Simulation summary

Within r2SCAN, tetragonal MnFeAs (P4/nmm) is found to have a ΔH_f of -0.29 eV/atom.